DFT results

Formula	Space group	System	Method	Remark	E<sub>vac</sub> − E<sub>VBM</sub> [eV]
(110) Ag<sub>2</sub>Cr<sub>2</sub>SnS<sub>6</sub> surface	C2/m	10.3 Å thick film	GGA-PBEsol	-	5.22
(001) PtN<sub>2</sub> surface	Pa-3	4.8 Å thick film	HLE17	doubtful: the cell's symmetry or starting geometry may have kept it from a lower structure	6.31
(010) LaY<sub>3</sub>S<sub>6</sub> surface	P2<sub>1</sub>/m	4.0 Å thick film	HSE	-	6.81
(110) CaBiO<sub>2</sub>I surface	Cmcm	10.5 Å thick film	r²SCAN+rVV10	-	5.43
SrTcO<sub>3</sub>	-	slab model of the (110) surface, about 10 Å thick, orientation given in the ordered crystal's axes, with selenium in place of the outermost oxygen	HSEsol	-	4.93
(010) MgCdO<sub>2</sub> surface	Pmmn	9.0 Å thick film	r²SCAN	-	5.16
CuNb<sub>2</sub>O<sub>6</sub>	-	slab model of the (100) surface, about 11 Å thick, orientation given in the ordered crystal's axes, with sulfur in place of the outermost oxygen	r²SCAN	doubtful	6.46
(100) LuAgTe<sub>2</sub> surface	P-42<sub>1</sub>m	10.3 Å thick film	HISS	-	6.07
Cu2GeSe2Te	Imm2	(100) surface, 4.0 Å film	r²SCAN	-	4.83
Ga2Al2NP3	Cm	(010) surface, 5.5 Å film	WC	-	5.32
(100) Cu<sub>2</sub>GeS<sub>3</sub> surface	Cmc2<sub>1</sub>	11.0 Å thick film	GGA-PBEsol	-	4.98
Sn<sub>2</sub>SSe<sub>3</sub>	P2/m	freestanding sheet, 1L nanosheet	LDA	doubtful	6.35
(010) Cs<sub>2</sub>PbSn<sub>2</sub>Te<sub>4</sub> surface	C2/m	8.8 Å thick film	PBEsol+D3	-	4.45
(010) HgZn<sub>2</sub>SSe<sub>2</sub> surface	Imm2	6.1 Å thick film	HSE	-	5.92
AgTlI2	I4/mcm	(100) surface, 12.3 Å film	GGA-PBEsol	-	5.84
LiSn<sub>3</sub>BiTe<sub>5</sub>	-	slab model of the (11-20) surface, approximately 9 Å thick, indexed in the unit cell of the ordered structure	HSE03	-	4.68